Computed values

| Crystal | System | Method | Remark | r(F_ads–Zn_surf) [angstrom] | z − z(top heavy atom of the adsorbate-free surface) [angstrom] |
|---|---|---|---|---|---|
| bare amorphous InGaZnO4 | F atom (bonded to Zn of the surface) of intact adsorbed ClF3, coverage 0.86 per nm² | r²SCAN+rVV10 | one small patch, and a learned potential made the glass; partly dissociated, with a bond stretched by over 18%; at best metastable, as a reacted form is lower | 1.97 | -0.1 |